Simulation summary

Formula & Space group & System & Functional & Remark & Harmonic mean of the directional hole effective masses [m0] \\
\hline
CdI2-type NiO$_2$ & - & under +2.25% shear between [11-20] and [1-100] & LDA & doubtful & 2.801 \\
rhombohedral Se$_7$O$_6$F$_{30}$ & R-3 & - & LDA & doubtful & 9.001 \\
rhombohedral Ge$_6$SnSe$_8$ & R-3 & - & TASK & doubtful & 1.838 \\
1T-HfS$_2$ & - & - & vdW-DF-C09 & - & 0.625 \\
Bi2OS2 & P4/nmm & -0.75% biaxial strain in the (001) plane & LDA & - & 0.208 \\
C6Al2Cl10N2S4 & P-1 & - & r2SCAN+rVV10 & doubtful & 2.900 \\
orthorhombic antiperovskite Sr$_3$SiO & - & under +6.75% shear between [010] and [001] & LDA & doubtful: the gap is so narrow that the bands may be inverted & 0.141 \\
rhombohedral K$_2$BaSnI$_6$ & R3 & 1 GPa & GGA-PBEsol & doubtful & 1.978 \\
rhombohedral NaNCO & R-3 & - & r2SCAN+D3(BJ) & doubtful & 8.619 \\
orthorhombic BaAlCuS$_3$ & Cmcm & - & BLYP & doubtful & 0.909 \\
triclinic C$_4$H$_6$Cl$_{10}$Si$_4$ & P-1 & - & r2SCAN+D3(BJ) & doubtful: the cell isn't fully relaxed & 2.025 \\
HfS2Br2 & C2/m & - & r2SCAN+D3(BJ) & - & 2.434 \\